First-principles data

| Crystal | Space group | Functional | Product of resistivity and electron mean free path along the c direction [10⁻¹⁶ Ω m²] |
|---|---|---|---|
| Cd5Cu | P-3m1 | r2SCAN meta-GGA | 12.94 |